Crystal, Symmetry, Case, Method, Remark, Result
NH3-mediated oxidation of the Ge-H linkage of cluster Ge(GeH3)3-H (Ge model) by H2O2 in H2O, -, "3 further explicit waters, etchant at 1 mol/L, its parts already together, one-step oxidation", PBE0-D3(BJ)/SMD//B3LYP-D4, this method missed its lab check, "ΔGRC relative to isolated reactants (T = 25 °C) 20.4 kJ/mol; activation Gibbs energy ΔG‡ with respect to separated reactants, Ge–O and H–O bonds forming, Ge–H and O–O bonds breaking, H transfer, 25 °C 120.0 kJ/mol; ΔG of the product complex vs. separated reactants (25 °C) -328.2 kJ/mol"
amorphous Ga-Zn oxide (Ga:Zn = 2:1), -, "O atom (neighbours Ga at 1.80 Å (which has 4 O), Ga at 1.91 Å (5 O), Ga at 1.96 Å (4 O); 2.47 Å from the defect) at an O vacancy holding two H (charge 0; as two H on metals; the missing O was bonded to 2 Ga and 1 Zn; nearest metals Ga at 1.7 Å, Zn at 1.8 Å, Ga at 2.1 Å, Ga at 3.0 Å and Ga at 3.3 Å)", HSE06 ΔSCF on r²SCAN geometries, not checked against measurements; a learned potential made the glass, XPS chemical shift ΔEb of the O 1s level relative to its mean in the defect-free film -0.18 eV
C, Fd-3m, "Mg on C's site next to interstitial H, charge 0, Cs symmetry, local vibrational mode: the 2nd highest of 2, a bend or wag of H across its bond to C", r2SCAN meta-GGA, may depend on the cell's size and k-points, ¹²C→¹³C isotope shift of the harmonic frequency for one C atom 1.04 Å from the defect's H -14.6 1/cm
tetragonal rutile tin dioxide, -, "complex formed by Nb at the Sn position and a Sn vacancy defect, charge -2, spin 1/2, about C1 symmetry, nucleus: O with 2 Sn at 2.06 to 2.10 Å, with the most spin", DD-PBE0 on HSE06 geometries, -, Fermi contact hyperfine coupling a_iso of ¹⁷O -49.7 MHz; electron–nuclear dipolar coupling constant T for ¹⁷O (A∥ = A_iso + 2T) -133 MHz; oxygen-17 quadrupole coupling constant (QCC) -14.2 MHz; Voronoi spin population of the atom 0.910 electrons
freestanding anatase-phase (I41/amd) TiO2 nanosheet with (101) faces and 6 cation layers, -, "2×1 cell, bare, doped with 1 Mg for Ti and 1 O vacancy per 39 Å² cell, dopants in the second cation layer", r²SCAN+rVV10, not checked against measurements, mean effective co-ordination number of magnesium 4.9; mean Mg–ligand bond length 1.998 Å; average Bader charge of Mg 1.69 e; distance from the O vacancy to the nearest Mg atom 2.04 Å; change in bond vectors far from the dopant atoms (mean) 0.03 Å
m-hafnia, -, "complex formed by H in an interstitial position and a native O interstitial, net spin 1 μB at charge -2 and 0 μB at charge -3, in a metastable form at charge -3", r2SCAN meta-GGA, one charge is never the lowest (negative U); the pair isn't bound at some charges; one vibration describes it poorly; from an extrapolated curve; such values missed their lab check, Huang–Rhys factor S for relaxation in charge state -3 from the geometry of charge state -2 100
α-In2Se3-type In2Se2Te monolayer ordered Se-In-Te-In-Se upward, -, "uniform polarization reversal at fixed lattice, at the transition state", r²SCAN+rVV10, not checked against measurements, max. In-Te distance (In CN = 6) 3.23 Å
"fluorinated bixbyite In2O3(111), with 3.4 bridging F per nm²", -, "C atom (in C5H7O2; bonded to O and 2 C; one of 2 alike) of reacted acetylacetone (enol) (split into C5H7O2 (on In) and H (on O)), coverage 0.56 per nm²", r²SCAN ΔSCF on r²SCAN+rVV10 geometries, not checked against measurements; other products may be lower, "C 1s CLS relative to the C bonded to O and 2 C in gas-phase acetylacetone (Hacac), with C–O bond 1.25 Å and C–C bonds 1.43 to 1.50 Å -0.56 eV; initial-state part of the C 1s shift (relative to C bonded to O and 2 C in gaseous Hacac, C-O 1.25 Å, C-C 1.43 to 1.50 Å) 0.78 eV; final-state (screening) part of the C 1s shift (relative to C bonded to O and 2 C in gaseous Hacac, C-O 1.25 Å, C-C 1.43 to 1.50 Å) -1.34 eV"
Ti at the Rh(111)/β-Si3N4(0001) coincidence interface, -, "one solute atom per 1.56 nm², matched at 25:3 surface cells, rotated by 30°, Si3N4 strained by 2% and 2%", RPBE, "the same calculation in r2SCAN missed its lab check; an idealized interface, with no sites tried inside the Si3N4; the fracture surfaces are metastable; includes a transfer of charge that parted faces wouldn't have", "solute-induced change in the work of separation per solute atom in the Rice-Wang model, solute on the Si3N4 side after fracture (negative = embrittling) 2.10 eV"
extra Co atom in densified amorphous SiO2, -, "charge 0, mean over cells' lowest sites", r2SCAN meta-GGA, this method missed its lab check; the glass is a bond-switching model, nearest-neighbor distance of Co 1.83 Å
reactant complex of the gas-phase protolysis TaH2Cp2F + HF → TaHCp2F2 + H2, -, singlet, PBE0-D3(BJ)//ωB97X-D3(BJ), not checked against measurements, enthalpy relative to the separated reactants at 298 K -54.2 kJ/mol
HCHO adsorbed on Ru(0001) precovered with 3.1 Me-amd per nm², -, "1.59 nm² cell, Me-amd: N,N'-dimethylacetamidinate", rev-vdW-DF2, this method missed its lab check on clean surfaces; the clean surface's cell may differ in width, adsorption energy difference from the bare surface (positive if weaker) 0.21 eV